Simulation summary

Formula; System; Functional; Remark; Bader charge on O in the ground state [e]
hydroxylated monoclinic HfO2(-111), with 2.3 terminal OH and 2.3 bridging OH per nm²; "surface O atom (bonded to 2 Hf, and to Cu of the adsorbate; 0.7 Å below the adsorbate-free surface's top heavy atom) beside the adsorbed product of the step O-H* + Cu(hfac)(vtms) → O-Cu(vtms)* + Hhfac (vtms = vinyltrimethylsilane), coverage 0.76 per nm²"; r2SCAN on r2SCAN+rVV10 geometries; the product may have lower forms; -1.26